Calculated properties

Within HSE06 defect energies in mass action, 4H-SiC, doped with 10^20.2 cm⁻³ Al, grown at 2100 °C with anion share 1 is found to have a log10 of the holes per cm³ of 19.21 and a supersaturation of 0.00406 eV.
Within our DFT code (LDA), TiC on 1.8 nm HfO2 and 0.74 nm SiO2, cap plane with 2 Sc, oxygen plane with 3 N is found to have a threshold voltage of 0.594 V, a channel charge of 1.44 10¹²/cm², an effective work function of 4.80 eV and a work of separation of 7.12 J/m².
Within our DFT code (PBEsol), Al2O3: the α-Al2O3(0001) surface with 1 C, 1 F, 1 O and 1 H added, structure 31df5c is found to have an energy from the start of -0.47 eV.
Within r2SCAN, LaAlSi in I41md is found to have a volume of 22.9 Å³/atom.
Within HSE (33% exact exchange) defect energies in mass action, ZnTe with 10^19.7 lithium dopant atoms per cubic centimetre, synthesized at 900 °C with the anion share set to 1 is found to have a log10 of the holes per cm³ of 19.43, a log10 of the solubility per cm³ of 20.25 and a supersaturation of -0.102 eV.
Within r2SCAN+rVV10, Th<sub>4</sub>H<sub>3</sub>(NH<sub>2</sub>)N<sub>4</sub> in P1 is found to have a volume of 13.7 Å³/atom.
Within r2SCAN, Dy-123 (Ba2Cu3DyO6) (remark: 4f moments left out) is found to have a largest atomic moment of 0.49 μB, a magnetisation of 0.00 T and a lead of parallel spins over the best other order of -62 meV per magnetic atom. In experiments on it, the ordered moment is 5.4 μB (powder, for Dy, neutron diffraction).
Within our DFT code (PBEsol), Si: silicon with 3 Au added and 1 Si removed, in charge state −1, structure d3d364 is found to have an energy from the start of 0.85 eV.
Within r2SCAN, a (110)-oriented surface of ZrCu<sub>2</sub>Zn in Fm-3m is found to have a surface energy of 1.82 J/m2.
Within r2SCAN+rVV10, ZrNbTe4 in C2/m is found to have a density of 6.68 g/cm³, an energy above competing phases of 47 meV/atom, a cohesive energy of 4.55 eV/atom and a states at Fermi level of 0.54 per eV per atom.
Within VASP (PBEsol with hybrid band edges), Nb-doped (10^19.4 cm⁻³) MoTe<sub>2</sub> alloyed with 15% MoSe<sub>2</sub> and grown at 675 °C with an anion share of 0.1 (remark: in holes, at the solubility limit) is found to have a log10 of the doping limit per cm³ of 20.59.
AlP with 47% InP, doped with 10^16.6 cm⁻³ Zn, grown at 720 °C with anion share 0.9 was studied in VASP (PBEsol), where its log10 of the holes per cm³ equals 16.57, its log10 of the compensating charge per cm³ equals 15.07, its log10 of the solubility per cm³ equals 18.85 and its supersaturation equals -0.532 eV.